DFT results

With ωB97M-V/SMD//B3LYP-D4, we obtain for the reaction in which HF2⁻, accompanied by NH4⁺, splits the Si–N bond of the silicon nitride model fragment Si(OH)F2-NHSiH3 in an aqueous medium (3 more waters included explicitly, 1 mol dm⁻³ etchant with its components already associated, proceeds associatively) (remark: this method missed its lab check) an electronic energy of the adduct (third intermediate) referenced to the infinitely separated reactants of -99.8 kJ mol⁻¹, an electronic energy of the fourth transition state relative to the separated reactants (Si-N breaks and H transfer) of -70.5 kJ/mol and an E_elec(PC) rel. to isolated reactants of -122.5 kJ mol⁻¹.